{"compound": "MnOsSi2", "space_group": "P21", "system": "at 3 GPa", "method": "PBEsol", "N(E) within ~0.2 eV of EF [states/eV per atom]": 0.617, "spin polarization P close to the Fermi level [%]": -35.07, "largest single-site spin moment (m_max) [μB]": 0.772}
{"compound": "Ga4Se3S", "space_group": "Cm", "system": "Cm order with 50% unlike pairs", "method": "PBEsol+D3(BJ)", "remark": "doubtful: it includes the strain energy of another functional's geometry", "heat of formation [eV per atom]": -0.55}
{"compound": "NiCo4Fe4Mn", "space_group": "P4mm", "method": "PBEsol", "optical reflectance for 589 nm light [%]": 67.30, "real part of the complex refractive index at 589 nm": 3.130, "Im(ñ) at 589 nm": 4.607, "real part of the complex refractive index at 193 nm": 1.181, "Im(ñ) at 193 nm": 1.889}
{"compound": "CaFe2C2", "space_group": "I4/mmm", "method": "r2SCAN", "volume [Å³/atom]": 11.8}
{"compound": "C5N4", "space_group": "R3c", "method": "HSE06+D3", "computed min. direct gap [eV]": 7.679, "median optical transition energy [eV]": 10.39}
{"compound": "Al5Rh2Nb", "space_group": "Cm", "method": "PET-OMAD-S (machine-learned potential)", "Voigt–Reuss–Hill shear modulus [GPa]": 57.80, "modulus of elasticity (Hill average) [GPa]": 152.6, "Voigt-Reuss-Hill Poisson ratio ν_VRH": 0.320, "polycrystalline P-wave velocity [km s⁻¹]": 6.000, "transverse wave speed cT in a polycrystalline solid [km s⁻¹]": 3.088, "θD from elastic constants [K]": 418.9}
{"compound": "D019 Co3Mo", "space_group": "P63/mmc", "system": "+1% biaxial strain in the (0001) plane, other dimensions held", "method": "PET-OMat-S (machine-learned potential)", "energy difference ΔE with respect to the unstrained lattice [meV per atom]": 3.744, "⟨σ∥⟩ (tension positive) [GPa]": 5.190}
{"compound": "UAs", "space_group": "P63/mmc", "system": "started as wurtzite", "method": "PBEsol", "density ρ [g/cc]": 8.951, "average nearest-neighbour interatomic distance [angstrom]": 2.800, "cell length a [angstrom]": 4.849, "c [angstrom]": 5.702, "min. NN distance for U [angstrom]": 2.800, "expt.": "UAs (face-centred cubic, Fm-3m): density = 10.77 g/cm³"}
{"compound": "Al5PAs3Sb", "space_group": "C222", "system": "C2 order with 40% unlike pairs", "method": "PBEsol", "harmonic mean of the directional hole effective masses [m_e]": 0.249, "Voigt–Reuss–Hill shear modulus [GPa]": 37.84, "modulus of elasticity (Hill average) [GPa]": 96.18, "highest zone-center phonon frequency of the computed cell [1/cm]": 412.9, "Voigt-Reuss-Hill Poisson ratio ν_VRH": 0.271, "empirical Vickers hardness estimate [GPa]": 5.714}
{"compound": "Ag4Au4Ge", "space_group": "I4/mmm", "method": "PBEsol", "heat of formation [eV per atom]": -0.01}
{"compound": "CoTi3Hf3SeS", "space_group": "P-6", "method": "MACE-MPA-0 (machine-learned potential)", "bulk modulus [GPa]": 138}
{"compound": "Cu3IrY2", "space_group": "R-3m", "method": "r2SCAN", "density ρ [g/cc]": 9.227, "average nearest-neighbour interatomic distance [angstrom]": 2.731, "cell length a [angstrom]": 5.132, "c [angstrom]": 13.27, "mean distance between the copper site and the 6 closest atoms [angstrom]": 2.598}
{"compound": "InB3N4", "space_group": "R3m", "method": "PBEsol", "N(E) within ~0.2 eV of EF [states/eV per atom]": 0.127}
{"compound": "Hg3CdMg2O6", "space_group": "C2/m", "method": "PBEsol", "remark": "doubtful", "harmonic mean of the directional hole effective masses [m_e]": 1.597}
{"compound": "InAl4AsSb4", "space_group": "Imm2", "system": "on the lattice of GaAl4AsSb4", "method": "r2SCAN", "computed min. direct gap [eV]": 1.530}
{"compound": "Al2NiRu", "space_group": "P4/mmm", "method": "PBEsol", "frequency of the lowest Γ-point optical mode (negative values denote imaginary frequencies) [1/cm]": 166.8}
{"compound": "CdMgS2", "space_group": "P4/mmm", "system": "at 6 GPa", "method": "HSE06", "cell length a [angstrom]": 3.698, "c [angstrom]": 5.234, "density ρ [g/cc]": 4.659, "average nearest-neighbour interatomic distance [angstrom]": 2.615, "shortest Mg–X distance (X in the first shell) [angstrom]": 2.615, "d_max from Mg to its first coordination shell [angstrom]": 2.617}
{"compound": "Co7Sn", "space_group": "Fm-3m", "method": "LAK", "remark": "doubtful: it includes the strain energy of another functional's geometry", "heat of formation [eV per atom]": 0.15}
{"compound": "chalcopyrite-type SnZnSb2", "system": "-2% biaxial strain in the (110) plane", "method": "r2SCAN", "energy difference ΔE with respect to the unstrained lattice [meV per atom]": 8.063, "⟨σ∥⟩ (tension positive) [GPa]": -2.082}
{"compound": "RuTiZrSr3O9", "space_group": "Amm2", "method": "HSE06", "remark": "doubtful: it includes the strain energy of another functional's geometry", "heat of formation [eV per atom]": -2.83}
{"compound": "Ti2InN", "space_group": "R3m", "system": "-1.5% biaxial strain in the (11-20) plane", "method": "PET-OMAD-S (machine-learned potential)", "energy difference ΔE with respect to the unstrained lattice [meV per atom]": 5.614, "⟨σ∥⟩ (tension positive) [GPa]": -4.329}
{"compound": "Mg6O5Se", "space_group": "C2/m", "method": "PBEsol", "remark": "doubtful", "harmonic mean of the directional hole effective masses [m_e]": 0.696}
{"compound": "rhombohedral MoLu6O12", "space_group": "R-3", "method": "MACE-MPA-0+D3(BJ) (machine-learned potential)", "bulk modulus [GPa]": 156}
{"compound": "Ti5B6", "space_group": "Cmmm", "method": "MACE-MPA-0 (machine-learned potential)", "frequency of the lowest Γ-point optical mode (negative values denote imaginary frequencies) [1/cm]": 168.0}
{"compound": "MgAuCl3", "space_group": "R-3", "method": "MGGAC", "effective mass of electrons [m_e]": 0.59}
{"compound": "Ca2GeSe4", "space_group": "Cmmm", "system": "on the lattice of Ca2SnSe4", "method": "HSEsol", "computed min. direct gap [eV]": 0.467, "median optical transition energy [eV]": 5.052}
{"compound": "Mo3W5", "space_group": "P4/mmm", "method": "SevenNet-l3i5 (machine-learned potential)", "volume [Å³/atom]": 16.1}
{"compound": "Rb4F3Br", "space_group": "Pmmm", "system": "on the lattice of Cs4F3Br", "method": "PBEsol0", "computed min. direct gap [eV]": 5.991}
{"compound": "Ge", "space_group": "P43212", "system": "+1% biaxial strain in the (001) plane", "method": "r2SCAN+rVV10", "effective mass of electrons [m_e]": 0.09, "expt.": "unstrained Ge (Fd-3m): electron mass = 1.64 m_e (heavy electrons (larger of two masses))"}
{"compound": "Ir2Pd3RuSi3", "space_group": "Imm2", "method": "TM", "remark": "doubtful: it includes the strain energy of another functional's geometry", "heat of formation [eV per atom]": -0.55}
{"compound": "Sn6Ni3CoY", "space_group": "Cm", "system": "-3% biaxial strain in the (001) plane", "method": "TM", "computed band gap [eV]": 0.00}
{"compound": "GaAl3Fe2", "space_group": "C2", "method": "PBEsol", "Voigt–Reuss–Hill shear modulus [GPa]": 88.63, "modulus of elasticity (Hill average) [GPa]": 224.1, "Voigt-Reuss-Hill Poisson ratio ν_VRH": 0.264, "polycrystalline P-wave velocity [km s⁻¹]": 6.956, "transverse wave speed cT in a polycrystalline solid [km s⁻¹]": 3.939}